compound & space group & theory & remark & energy of mixing from RaMgPH and RaMgSbH in the P3m1 structure [meV/atom] \\
\hline
Ra$_4$Mg$_4$SbP$_3$H$_4$ & P3m1 & r2SCAN+rVV10 & doubtful: it includes the strain energy of another functional's geometry & 7.995 \\
Ra$_2$Mg$_2$SbPH$_2$ & Pm & SCAN0 & doubtful: it includes the strain energy of another functional's geometry & 9.214 \\